{"formula": "nitrogen substituting for oxygen together with added hydrogen near the amorphous HfO2/amorphous In2O3 interface", "case": "0.6 Å into the amorphous In2O3 from interface 1", "xc": "HISS", "remark": "one site in one model; includes a wider rearrangement of the stack; the passivant doesn't stay bonded at the defect; not checked against measurements", "binding energy E_b referenced to an isolated H atom, positive for a bound state, with the defect charge unchanged at +3 [eV]": 3.45}
{"formula": "an N vacancy with added H near the interface of Al2O3 on Al0.25Ga0.75N(0001)", "case": "1.5 Å into the Al0.25Ga0.75N from interface 1, the Ga face, (0001), of Al0.25Ga0.75N against Al2O3", "xc": "DFT-HSE06", "remark": "one site in one model; the defect moves or rebonds away from this site; not checked against measurements", "binding energy E_b referenced to an isolated H atom, positive for a bound state, with the defect charge unchanged at +1 [eV]": 0.43}
{"formula": "As vacancy with added H near the interface of Al2O3 on cation-terminated In0.5Ga0.5As(001)", "case": "4.9 Å into the In0.5Ga0.5As from interface 1, the upper cation-terminated (001) face of In0.5Ga0.5As against Al2O3", "xc": "HISS", "remark": "one site in one model; not checked against measurements", "binding energy E_b referenced to an isolated H atom, positive for a bound state, with the defect charge unchanged at +2 [eV]": 3.29}
{"formula": "vacancy on the Si site with added H near the HfSiO4/Si(001) interface", "case": "3.1 Å into the Si from interface 1, the upper (001) face of Si against HfSiO4", "xc": "DFT-HSE06", "remark": "one site in one model; includes a wider rearrangement of the stack; the defect moves or rebonds away from this site; its depth differs with its charge; not checked against measurements", "H binding energy with respect to the isolated atom, Fermi energy at the valence-band edge of Si (positive if binding is favourable) [eV]": 2.14}
{"formula": "W on Ga's site with added H near the interface of amorphous Al2O3 on β-Ga2O3(-201)", "case": "7.0 Å into the β-Ga2O3 from interface 1", "xc": "HISS", "remark": "one site in one model; not checked against measurements", "binding energy E_b referenced to an isolated H atom, positive for a bound state, with the defect charge unchanged at 0 [eV]": 0.87, "binding energy (positive if bound) relative to a free H atom (Fermi level at the CBM of β-Ga2O3) [eV]": 0.87}
{"formula": "vacancy on the Si site with added H near the Si4O5N2/Si(001) interface", "case": "3.4 Å into the Si from interface 1", "xc": "DFT-r2SCAN", "remark": "one site in one model; a nearby site is lower; a lower state of another sort isn't counted; not checked against measurements", "binding energy E_b referenced to an isolated H atom, positive for a bound state, with the defect charge unchanged at +1 [eV]": 3.30, "binding energy E_b referenced to an isolated H atom, positive for a bound state, with the defect charge unchanged at -1 [eV]": 3.29, "binding energy E_b referenced to an isolated H atom, positive for a bound state, with the defect charge unchanged at -2 [eV]": 3.10, "dissociation energy to release a free H atom with the Fermi level at the CBM of Si (positive if bound) [eV]": 3.29}
{"formula": "Si(001)/SiO2 interface, model 2", "case": "Si dangling bond (backed by three Si, a centre of the Pb family) with added H near the interface, 1.1 Å into the Si from interface 1", "xc": "HISS", "remark": "one site in one model; a lower structure may be missing; the same calculation in HSE06 missed its lab check", "binding energy E_b referenced to an isolated H atom, positive for a bound state, with the defect charge unchanged at 0 [eV]": 3.41, "H binding energy with respect to the isolated atom, Fermi energy at the valence-band edge of Si (positive if binding is favourable) [eV]": 3.41, "E_b vs. free H atom (E_F at Si midgap, positive if bound) [eV]": 3.41, "dissociation energy to release a free H atom with the Fermi level at the CBM of Si (positive if bound) [eV]": 3.31}
{"formula": "Al on Si's site with added H near the interface of nitrided SiO2 on 4H-SiC(11-20)", "case": "2.1 Å into the 4H-SiC from interface 1", "xc": "DFT-HSE06", "remark": "one site in one model; its depth differs with its charge; not checked against measurements", "binding energy E_b referenced to an isolated H atom, positive for a bound state, with the defect charge unchanged at 0 [eV]": 4.29, "energy released on capture of an isolated hydrogen atom from vacuum (E_F − E_V = 0 in 4H-SiC) [eV]": 4.29, "binding energy relative to an isolated H atom with the Fermi level at midgap of 4H-SiC (positive = bound) [eV]": 2.99, "energy released on binding a free H atom with the Fermi level at the bottom of the 4H-SiC conduction band [eV]": 1.43}
{"formula": "an O vacancy with added H near the interface of amorphous HfO2 on amorphous SiO2", "case": "2.0 Å into the amorphous HfO2 from interface 1", "xc": "HISS", "remark": "one site in one model; not checked against measurements", "binding energy E_b referenced to an isolated H atom, positive for a bound state, with the defect charge unchanged at 0 [eV]": 2.41}
{"formula": "nitrogen substituting for oxygen together with added hydrogen near the amorphous Al2O3/amorphous InGa3Zn2O8 interface", "case": "2.5 Å into the amorphous InGa3Zn2O8 from interface 1", "xc": "HISS", "remark": "one site in one model; includes a wider rearrangement of the stack; the passivant doesn't stay bonded at the defect; not checked against measurements", "binding energy E_b referenced to an isolated H atom, positive for a bound state, with the defect charge unchanged at +1 [eV]": 3.63}
{"formula": "an N dangling bond (backed by three Ga) with added H near the interface of Si3N4 on GaN(1-100)", "case": "0.8 Å into the GaN from interface 1", "xc": "DFT-r2SCAN", "remark": "one site in one model; the carrier is trapped on other atoms nearby; a lower structure may be missing; not checked against measurements", "binding energy E_b referenced to an isolated H atom, positive for a bound state, with the defect charge unchanged at 0 [eV]": 4.57, "H binding energy E_b (free-atom reference, E_F at the GaN VBM, positive = bound) [eV]": 4.57, "energy cost of removing the bound H as a free atom with E_F at mid-gap of GaN [eV]": 4.57}
{"formula": "O vacancy with added H near the interface of amorphous HfO2 on monolayer WS2", "case": "1.1 Å into the amorphous HfO2 from interface 1", "xc": "HSE06+D3(BJ)", "remark": "one site in one model; the defect moves or rebonds away from this site; a lower structure may be missing; not checked against measurements", "energy to remove the bound H as a free atom, with E_F at the CBM of monolayer WS2 [eV]": 2.40}